Compound, Case, Functional, Remark, Quadrupole coupling C_Q of ¹⁷O [MHz], Field-gradient asymmetry η
a-InGaZnO4 (cooling rate 3 K/ps), "O atom (bonded to 2 In, 1 Ga and 1 Zn; 3.48 Å from the defect) at an O vacancy holding one H (charge +1; as H on metal; the missing O was bonded to 2 Ga and 1 Zn; nearest metals Ga at 1.8 Å, Ga at 2.0 Å, Zn at 2.7 Å, Zn at 2.9 Å and Zn at 3.2 Å)", r²SCAN, "such values missed their lab check; a learned potential made the glass; the sign means little, as η is near 1", 2.14, 1